W substituting for Ti at the coincidence interface of C54 TiSi2(001) with two sheets of graphene, most stable site, one solute atom per 0.59 nm², matched at 1:4 surface cells, rotated by 0.1°, graphene strained by -2.8% and -3.4%, with a the shortest axis and c the longest by r²SCAN+rVV10 (remark: an idealized interface, with no sites tried inside the graphene) → minimum W-Si distance from the solute 2.54 angstrom, minimum W-Ti distance from the solute 3.15 angstrom, QTAIM charge of the W solute 0.11 e, Voronoi cell volume of the W solute 13.6 Å3